Task: estimate the r²SCAN+rVV10 result for one Cd atom on free-standing graphene with a six-atom hole (one ring) whose 6 rim atoms are replaced by N (where it lands) (remark: the spin state depends on the k-mesh).
Answer: Hirshfeld moment of Cd 0.02 μB and net spin moment 0.98 μB

Task: estimate the scalar-relativistic r²SCAN result for an isolated pair of neutral He and Sc atoms (lowest electronic state found).
Answer: highest occupied orbital energy (0.6 Å apart) -2.90 eV, highest occupied orbital energy (0.7 Å apart) -2.62 eV, highest occupied orbital energy (0.8 Å apart) -4.12 eV, highest occupied orbital energy (0.9 Å apart) -4.01 eV, highest occupied orbital energy (1 Å apart) -3.91 eV and highest occupied orbital energy (1.1 Å apart) -3.83 eV

Task: estimate the hybrid DFT (HSE06) result for H interstitial in amorphous In-Ga-Zn-O (In:Ga:Zn = 5:1:6) (simulation cell of 162 atoms, sample ID 2) (remark: a learned potential made the glass; the activation energy is too high, to judge by measurements).
Answer: long-range migration barrier from the deepest site (charge +1) 1.11 eV

Task: estimate the HSE06-D3//r²SCAN+rVV10 result for In(acac)3 adsorbed on bare β-Ga2O3(010) (molecular adsorbate, areal density 0.49 nm⁻²) (remark: not checked against measurements; partly dissociated, with a bond stretched by over 18%; the surface is metastable, as it has a lower form).
Answer: adsorption energy (negative if bound) -5.68 eV

Task: estimate the DFT-PBEsol result for monoclinic (P21/c) Hf0.5Zr0.5O2 with La on 12.5% of the cation sites, Ge on 6.25% of the cation sites and compensating vacancies on 3.12% of the O sites (stress-free, one quasi-random Hf13Zr13La4Ge2O62 cell) (remark: not checked against measurements).
Answer: energy relative to the polar Pca21 phase 1.2 meV per formula unit

Q: What does ωB97M-V//r²SCAN+rVV10 give for the reaction MgCl2* + CO(g) → MgCl2(CO)* at a top Mg atom (originally bonded to 5 O) on clean (100) surface of MgO (1.41 nm² surface cell) (remark: not checked against measurements; a state may be metastable)?
A: The reaction energy of the ligand's uptake is 0.18 eV.

Q: What does ωB97M-V/SMD//B3LYP-D4 with no outer waters give for the aqueous ligand substitution [HfCl5(H2O)]⁻ + Cl⁻ → [HfCl6]²⁻ + H2O (remark: this method missed its lab check; the method's mean absolute error on like measurements is 8.1 log units)?
A: The log10 of the binding constant at 25 °C is 4.7 and the standard Gibbs energy of reaction at 25 °C is -27.0 kJ/mol.

Q: What does rev-vdW-DF2 give for surface-bound Mo(CO)2 on (001)-oriented, Mo/N-terminated beta-phase Mo2N (remark: the surface itself rearranges)?
A: The shortest bond from adsorbate Mo to surface N is 1.91 Å, the shortest bond from adsorbate Mo to surface Mo is 2.49 Å, the shortest bond from adsorbate C to surface Mo is 2.15 Å, the shortest bond from adsorbate O to surface Mo is 2.19 Å, the longest Mo-C bond length within the adsorbate is 2.55 Å and the Mo-O bond length within the adsorbate is 2.02 Å.

Task: estimate the DFT (r2SCAN) result for an O atom (bonded to 1 In, 1 Ga and 1 Zn; 3.81 Å from the defect) at an O vacancy holding one H (charge +1; as H on metal; the missing O was bonded to 1 In and 2 Ga; nearest metals Ga at 1.8 Å, In at 1.9 Å, Ga at 2.2 Å, Ga at 3.6 Å and Ga at 3.7 Å) in amorphous In-Ga-Zn oxide (In:Ga:Zn = 1:2:1) (remark: not checked against measurements; a learned potential made the glass; includes a lasting rearrangement of the glass; without the cell's charged background, about 0.2 eV higher per unit of positive charge; with the core hole its sign may differ).
Answer: initial-state O 1s binding-energy shift (relative to its element's mean in the defect-free film) -0.81 eV and initial-state O 1s binding-energy shift (relative to the same atom without the defect) -0.17 eV

Task: estimate the RPBE//r²SCAN+rVV10 result for the etch reaction ScF3(s) + PMe3(g) → ScF3(PMe3)(g) of solid ScF3 (Pm-3m) (remark: only r2SCAN+rVV10 has a lab check's verdict).
Answer: overall reaction energy per atom removed 1.41 eV

Q: What does DFT (LDA) give for Sr4Ti3O10 in the Ruddlesden-Popper structure ((001) film at +0.5% biaxial strain, space group Cmce, the ideal Ruddlesden-Popper cell's axes a ≤ b, single domain at 0 K and fixed strain) (remark: the same calculation in r2SCAN+rVV10 missed its lab check; functionals disagree on whether it's polar; its symmetry isn't settled)?
A: The mean static permittivity is 297, the static permittivity normal to the film is 33.9, the static permittivity along a is 428, the static permittivity along b is 428 and the static permittivity along c is 33.9.

Q: What does r²SCAN molecular dynamics give for the recoil ejection of Br from the surface of initially bare Si(100), with buckled dimers (p(2×2)), then modified (added HBr: 0.8 per nm²) (kick along the outward normal to the Br atom, which has 1 Br-Si bond to the surface and is outermost, 1.18 nm² cell at 0 K) (remark: not checked against measurements)?
A: The outward kinetic energy left to the Br once it has escaped (estimated after a recoil of 4.988 eV) is 0.24 eV and the outward kinetic energy left to the Br once it has escaped (estimated after a recoil of 5.39 eV) is 0.71 eV.

Task: estimate the optB88-vdW//rev-vdW-DF2 result for the splitting of SiCl2OH* into SiCl2* and OH* on the Mo3Si(110) surface with silicon as the outermost layer (remark: not checked against measurements).
Answer: reaction energy (each species adsorbed separately) 0.40 eV

Q: What does HSE06-D3(BJ) on r²SCAN+rVV10 geometries give for a 6-layer stack of MoSe2 in AbA BcB AbA BcB AbA BcB stacking (sites lettered from the bottom, anions in capitals) (remark: not checked against measurements)?
A: The electrostatic potential step (vacuum above minus below) is -47.2 mV and the out-of-plane 2D polarization (positive upward) is -0.418 pC/m.

Q: What does ωB97X-D3(BJ) give for the gas-phase insertion Nb(CH3)3Cl2 + SiH2 → Nb(SiH2Cl)(CH3)3Cl (remark: the bond is only partly broken in the product)?
A: The reaction entropy at 298 K and 1 bar is -166.5 J/(mol K) and the zero-point contribution to the reaction enthalpy is 18.2 kJ/mol.

Task: estimate the PBEsol + transition-state theory with r²SCAN vibrations result for PdSi (Pnma) (0.2 at.% excess Pd) (remark: the same calculation in r2SCAN missed its lab check on diffusion in compounds; a lower path may exist).
Answer: Arrhenius activation energy at 300 °C of the net-transport (not tracer) diffusivity of Pd (along a) 1.54 eV, log10 of the net-transport (not tracer) diffusivity of Pd in cm²/s at 100 °C (along a) -26.3, log10 of the net-transport (not tracer) diffusivity of Pd in cm²/s at 300 °C (along a) -19.0 and log10 of the net-transport (not tracer) diffusivity of Pd in cm²/s at 400 °C (along a) -17.0

Q: What does RPBE give for AlRu (Pm-3m, #221) (relaxed (110)[001] shear, constant hydrostatic P = 4 GPa, stress and strain measured from the pressurized state)?
A: The true shear stress (at 1.4% shear strain) is 1.78 GPa, the true shear stress (at 3.5% shear strain) is 4.42 GPa, the true shear stress (at 7% shear strain) is 8.54 GPa, the true shear stress (at 10.5% shear strain) is 12.1 GPa, the true shear stress (at 14% shear strain) is 14.8 GPa and the true shear stress (at 17.5% shear strain) is 16.6 GPa.

Q: What does r²SCAN-D4//PBE0-D3(BJ) give for the gas-phase reaction SnMe3(OiPr) → SnMe3(OH) + propene (remark: not checked against measurements)?
A: The reaction enthalpy at 298 K is 63.8 kJ/mol.

Task: estimate the rev-vdW-DF2 result for I_ad on the N/Ti-terminated (100) facet of TiN (remark: this method missed its lab check on binding energies).
Answer: harmonic free energy of adsorption at 10 Pa (200 °C) -2.00 eV, harmonic free energy of adsorption at 10 Pa (300 °C) -1.80 eV and harmonic free energy of adsorption at 10 Pa (400 °C) -1.59 eV

Task: estimate the HISS + one-dimensional multiphonon theory with HSE06 coupling result for an iridium atom occupying a gallium lattice site (Ir_Ga) in ZnGaInO4 (P2/m, #10) (ordered cation arrangement, net magnetization 0 μB (q = +2), 1 μB (q = +1)) (remark: other routes probably dominate; depends on where the coupling is taken; such values missed their lab check badly, and real capture can be far faster).
Answer: direct multiphonon capture cross-section at 300 K (electron capture at charge +2) 7.1e-18 cm²

Q: What does scalar-relativistic ωB97M-V give for an isolated system of one neutral calcium atom and one neutral cobalt atom (lowest state identified, atoms colliding head-on, vs. initial relative kinetic energy) (remark: not checked against measurements)?
A: The distance of closest approach (at 1 eV) is 1.915 Å, the distance of closest approach (at 3 eV) is 1.621 Å, the distance of closest approach (at 10 eV) is 1.348 Å, the distance of closest approach (at 30 eV) is 1.138 Å, the distance of closest approach (at 100 eV) is 0.895 Å and the distance of closest approach (at 300 eV) is 0.694 Å.

Q: What does transition-state theory on r²SCAN+rVV10 (no better than guessing on published processes) give for the initial uptake of tricarbonyl(trimethylenemethane)ruthenium after the inhibitor trimethoxy(propyl)silane (100 Pa; a full layer wherever it stays) on model Cu native oxide (Cu2O(100), [μ-OH] = 5.6 nm⁻²) vs. a-SiO2 ([OH] = 4.1 nm⁻²) (precursor pressure of 10 Pa) (remark: this method missed its lab check on sticking probabilities; first steps on ideal surfaces, not a film's selectivity; one patch of a glass that a learned potential made; the limits are for a further step that takes 1 s or no time; the reference surface relaxed to a lower form; the slab has a lower form; this approach missed its lab check on selectivity; uptake on oxidised Cu may be too low)?
A: The lower limit of log10 of the uptake rate on oxidised Cu over that on SiO2 (150 °C) is -3.8, the lower limit of log10 of the uptake rate on oxidised Cu over that on SiO2 (250 °C) is -3.2, the lower limit of log10 of the uptake rate on oxidised Cu over that on SiO2 (350 °C) is -2.7, the upper limit of log10 of the uptake rate on oxidised Cu over that on SiO2 (150 °C) is 0.0, the upper limit of log10 of the uptake rate on oxidised Cu over that on SiO2 (250 °C) is 1.6 and the upper limit of log10 of the uptake rate on oxidised Cu over that on SiO2 (350 °C) is 3.5.

Q: What does rev-vdW-DF2 give for the elementary step CH3CH2C* + * → CH3CHC* + H* on Pt(111) (remark: not checked against measurements)?
A: The reaction energy (each species adsorbed separately) is 0.20 eV.

Task: estimate the ωB97M-V/C-PCM//B3LYP-D4 result for the aqueous cleavage of the Si-N bond of Si(NH2)3-NHSi(OH)3 (a cluster model of silicon nitride) by water (helped by H3PO4) (3 further explicit waters, etchant at 1 mol/L, associative path) (remark: this method missed its lab check).
Answer: Gibbs energy of the reactant complex relative to the separated reactants (25 °C) -15.8 kJ/mol, Gibbs energy of the first transition state relative to the separated reactants (Si-O forms, 25 °C) 8.8 kJ/mol, Gibbs energy of the first intermediate relative to the separated reactants (adduct, 25 °C) -25.8 kJ/mol, Gibbs energy of the second intermediate relative to the separated reactants (adduct, 25 °C) -67.6 kJ/mol, Gibbs energy of the third transition state relative to the separated reactants (2 H transfers, 25 °C) -11.1 kJ/mol and Gibbs energy of the third intermediate relative to the separated reactants (adduct, 25 °C) -37.7 kJ/mol